crystal  space group  method  result
Ba4PdTi2O10  Cmce, orthorhombic  HSE06  calculated direct band gap 3.61 eV; calculated band gap including spin-orbit coupling 3.62 eV
TiV2O6  C2/m, monoclinic  r²SCAN+U  hole eff. mass (b direction) 2.1 m_e; hole effective mass along a 30 m_e
Ca5Zn2Sn  I4/mcm, tetragonal  r2SCAN  magnetic moment per atom 0.0 μB per atom
WMo2Te2Se4  P3m1, trigonal  HSE06  calculated direct band gap 0.97 eV; calculated band gap including spin-orbit coupling 0.79 eV; calculated minimum direct band gap with spin-orbit coupling 0.79 eV